r2SCAN predicts that a Co-on-Ni substitution (site 4 of 4) in monoclinic Ni₄MoTiSi₉ (space group No. 8) (1 in 12) has a substitution energy of -0.41 eV.

HSE06 predicts that a Ca-on-Ba substitution in orthorhombic CoBaSi₂ (space group No. 59) (1 in 8) (remark: doubtful: it includes the strain energy of another functional's geometry) has a substitution energy of 0.20 eV.

SevenNet-l3i5+D3(BJ) (machine-learned potential) gives a Br-on-Te substitution (site 3 of 6) in monoclinic InBiSb₂Te₆ (space group No. 8) (1 in 18) a substitution energy of -0.80 eV.

PET-OMat-S (machine-learned potential) gives a Pt-on-Sb substitution in tetragonal Cu₃SbSe₄ (space group No. 121) (1 in 4) a substitution energy of 0.61 eV.

revTPSS predicts that a Sn-on-As substitution in monoclinic B₄P₂AsSb (space group No. 8) (1 in 4) (remark: doubtful: it includes the strain energy of another functional's geometry) has a substitution energy of 1.67 eV.

rVV10 predicts that a Zr-on-Bi substitution (site 1 of 2) in trigonal InBi₂Sb₃Te₉ (space group No. 156) (1 in 6) has a substitution energy of -1.19 eV.

MACE-MPA-0+D3(BJ) (machine-learned potential) gives a Be-on-Te substitution in trigonal InSiTe₃ (space group No. 162) (1 in 18) a substitution energy of 2.21 eV.

LDA gives a Fe-on-Cr substitution in cubic Cu₇Cr (space group No. 225) (1 in 4) (remark: doubtful: it includes the strain energy of another functional's geometry) a substitution energy of -0.44 eV.

HSE06 predicts that a Cr-on-Ni substitution in rhombohedral NiBa₃O₄ (space group No. 167) (1 in 4) has a substitution energy of -0.53 eV.

PBEsol predicts that a P-on-Si substitution (site 4 of 4) in monoclinic TiSi₄C₅ (space group No. 8) (1 in 12) has a substitution energy of 0.89 eV.

r2SCAN gives a Ga-on-In substitution in 3R-InCuO₂ (1 in 7) a substitution energy of -0.44 eV.

r2SCAN predicts that a Cd-on-Ga substitution (site 1 of 3) in rhombohedral AlGa₃P₂Sb₂ (space group No. 160) (1 in 12) has a substitution energy of 0.36 eV.

PBEsol predicts that a vanadium-on-Hf substitution in orthorhombic NiHfP (space group No. 62) (1 in 8) has a substitution energy of 1.19 eV.

r2SCAN gives a Mo-on-Zn substitution (site 2 of 4) in 8H-ZnS (1 in 24) a substitution energy of 3.57 eV.

PBEsol predicts that a Ge-on-Ga substitution (site 2 of 2) in monoclinic Al₃Ga₂InSb₆ (space group No. 8) (1 in 6) (remark: doubtful) has a substitution energy of 0.78 eV.

r²SCAN+rVV10 predicts that a W-on-Mo substitution in orthorhombic H₂MoO₃Cl₂ (space group No. 31) (1 in 4) (remark: doubtful: it includes the strain energy of another functional's geometry) has a substitution energy of -0.44 eV.

HSE06 predicts that a Co-on-Ir substitution in monoclinic IrLaO₄ (space group No. 14) (1 in 4) (remark: doubtful: it includes the strain energy of another functional's geometry) has a substitution energy of -2.22 eV.

PET-OMat-S (machine-learned potential) gives a Pb-on-Bi substitution in tetragonal BiPd₆Zr (space group No. 123) (1 in 4) a substitution energy of -0.30 eV.

SevenNet-l3i5 (machine-learned potential) gives an Al-on-Si substitution (site 9 of 10) in trigonal SnGeSi₁₀ (space group No. 156) (1 in 40) a substitution energy of 0.10 eV.

LDA gives an As-on-Pd substitution (11-fold site) in trigonal Pd₂Ge (space group No. 157) (1 in 18) (remark: doubtful: it includes the strain energy of another functional's geometry) a substitution energy of 1.62 eV.

r2SCAN predicts that an As-on-P substitution in hexagonal Tl₃PO₄ (space group No. 173) (1 in 4) (remark: doubtful) has a substitution energy of 3.95 eV.

r²SCAN+rVV10 gives a Si-on-O substitution (site 1 of 2) in Rh2O3(II)-type Fe₂O₃ (space group No. 60) (1 in 24) (remark: doubtful: it includes the strain energy of another functional's geometry) a substitution energy of -0.17 eV.

SevenNet-l3i5 (machine-learned potential) predicts that a Te-on-Se substitution in hexagonal TlYSSe (space group No. 186) (1 in 8) has a substitution energy of 0.71 eV.

r2SCAN gives a W-on-Pu substitution in rock-salt BiPu (1 in 16) (remark: doubtful: it includes the strain energy of another functional's geometry) a substitution energy of 4.65 eV.